SiI2 in P-3m1 by r²SCAN+D4 => formation energy -0.03 eV per atom
BaMg in #221 by DFT-r2SCAN => formation energy -0.05 eV per atom